compound & system & method & remark & result \\
\hline
clean rutile TiO$_2$ (110) surface & ordered monolayer of the carboxylic acid C7H6O2 (R-COOH → RCOO* + H*, R = phenyl, H* on a surface anion) & BEEF-vdW on rev-vdW-DF2 geometries & not checked against measurements; sensitive to the slab's thickness; a small difference, which magnifies errors; at one density or more, not every molecule is bonded to the surface; at one density or more, protons moved, so the layer isn't quite the equation's product & reaction energy per added molecule (on going from 3.49 to 5.23 per nm², negative if favourable) -0.8 eV \\
pristine Ru(0001) & ordered monolayer of the carboxylic acid C12H25NO2 (R-COOH → RCOO* + ½ H2, R = 11-aminoundecyl) & BEEF-vdW on rev-vdW-DF2 geometries & not checked against measurements; a small difference, which magnifies errors & reaction energy per added molecule (on going from 3.97 to 4.54 per nm², negative if favourable) -0.8 eV; reaction energy per added molecule (on going from 4.54 to 5.29 per nm², negative if favourable) -2.9 eV \\